DFT results

NdBO3(100) [Pnma]/CaCO3(10-14) [R-3c]
functional: r2SCAN+rVV10 with HSE06 band edges
remark: 4f levels left out
valence offset (film less substrate): 0.41 eV
conduction offset (film less substrate): -0.30 eV

ZnSnAs2(110) [I-42d]/AlInP2(100) [P-4m2] [zincblende (110)]
functional: r2SCAN+rVV10
remark: not checked against measurements
valence offset (film less substrate): 0.70 eV
conduction offset (film less substrate): -0.83 eV

P21/c LaVO4(011) on C2/c MgGeO3(110)
functional: r2SCAN+rVV10 with HSE06 band edges
valence offset (film less substrate): -0.48 eV
conduction offset (film less substrate): 0.05 eV

I-42d CuInS2(101) on I-42d ZnGeP2(101), fit 2
functional: r2SCAN+rVV10 with dielectric-dependent hybrid r2SCAN band edges
remark: this method missed its lab check
valence offset (film less substrate): -0.34 eV
conduction offset (film less substrate): -1.06 eV

I4/mmm Ba2HfS4(001) on P63/mmc K3As(0001)
functional: r2SCAN+rVV10 with HSE06 band edges
valence offset (film less substrate): -1.63 eV
conduction offset (film less substrate): -0.73 eV

F-43m AlAs(110) on P21/c XeF4(10-2)
functional: r2SCAN+rVV10 with HSE06 band edges
valence offset (film less substrate): 0.20 eV
conduction offset (film less substrate): -2.47 eV

ZnSnSb2(100) [I-42d]/CuInTe2(001) [I-42d], coincidence cell 2
functional: r2SCAN+rVV10 with dielectric-dependent hybrid r2SCAN band edges
remark: not checked against measurements
valence offset (film less substrate): 0.11 eV
conduction offset (film less substrate): -0.35 eV

NaH(100) [Fm-3m]/La2O2Te(103) [I4/mmm]
functional: r2SCAN+rVV10 with HSE06 band edges
valence offset (film less substrate): -1.44 eV
conduction offset (film less substrate): 0.84 eV

I-42d CuInSe2(110) on P-4m2 InGaP2(112) [zincblende (110)], fit 2
functional: r2SCAN+rVV10
remark: not checked against measurements
valence offset (film less substrate): 0.45 eV
conduction offset (film less substrate): -0.92 eV

Ia-3 Mg3P2(110) on F-43m AlAs(110)
functional: r2SCAN+rVV10 with HSE06 band edges
valence offset (film less substrate): -0.86 eV
conduction offset (film less substrate): -0.61 eV

InP(110) [F-43m]/ZnTe(110) [F-43m]
functional: r2SCAN+rVV10 with dielectric-dependent hybrid r2SCAN band edges
valence offset (film less substrate): -0.30 eV

ZnSe(110) [F-43m]/ZnSiAs2(110) [I-42d]
functional: r2SCAN+rVV10 with dielectric-dependent hybrid r2SCAN band edges
remark: not checked against measurements
valence offset (film less substrate): -1.09 eV
conduction offset (film less substrate): -0.11 eV

ZnGeAs2(110) [I-42d]/Ga2AsP(100) [P-4m2] [zincblende (110)]
functional: r2SCAN+rVV10 with HSE06 band edges
remark: not checked against measurements
valence offset (film less substrate): 0.28 eV
conduction offset (film less substrate): -0.46 eV

P21/c La2Si2O7(011) on P21/c TaON(100)
functional: r2SCAN+rVV10 with HSE06 band edges
valence offset (film less substrate): 0.27 eV
conduction offset (film less substrate): 4.14 eV

InP(110) [F-43m]/BeTe(110) [F-43m]
functional: r2SCAN+rVV10 with dielectric-dependent hybrid r2SCAN band edges
valence offset (film less substrate): -0.04 eV

Fm-3m PbSe(100) on P213 FeSi(100)
functional: r2SCAN+rVV10 with HSE06 band edges
valence offset (film less substrate): 0.51 eV

BaTiO3(11-20) [R3m]/BaAu2O4(110) [I41/a]
functional: r2SCAN+rVV10 with HSE06 band edges
valence offset (film less substrate): -0.06 eV
conduction offset (film less substrate): 0.61 eV

AlGaAs2(001) [P-4m2] [zincblende (100)]/ZnSnP2(100) [I-42d], coincidence cell 2
functional: HSE06
remark: not checked against measurements
valence offset (film less substrate): 0.11 eV
conduction offset (film less substrate): 0.15 eV

Cs2O(0001) [R-3m]/CsCl(110) [Pm-3m]
functional: r2SCAN+rVV10 with HSE06 band edges
valence offset (film less substrate): 4.45 eV
conduction offset (film less substrate): 0.13 eV

F-43m InSb(110) on P-4m2 HgCdTe2(100) [zincblende (110)], fit 2
functional: r2SCAN+rVV10 with dielectric-dependent hybrid r2SCAN band edges
remark: not checked against measurements
valence offset (film less substrate): 0.51 eV
conduction offset (film less substrate): 0.08 eV

SrTiO3(110) [Pm-3m]/Pb2ZrTiO6(110) [I4mm] [perovskite (100)]
functional: r2SCAN+rVV10 with HSE06 band edges
valence offset (film less substrate): -1.72 eV

CdZnTe2(100) [P-4m2] [zincblende (110)]/SiC2N4(100) [Pn-3m]
functional: r2SCAN+rVV10 with HSE06 band edges
valence offset (film less substrate): 1.53 eV
conduction offset (film less substrate): -2.50 eV

TaBO4(100) [I41/amd]/PbTiO3(110) [Pm-3m]
functional: r2SCAN+rVV10 with HSE06 band edges
valence offset (film less substrate): -0.85 eV
conduction offset (film less substrate): 1.73 eV

HfZrO4(10-2) [P21] [ferroelectric hafnia (210)]/ZnGeN2(010) [Pna21]
functional: r2SCAN+rVV10 with HSE06 band edges
valence offset (film less substrate): -1.38 eV
conduction offset (film less substrate): 1.07 eV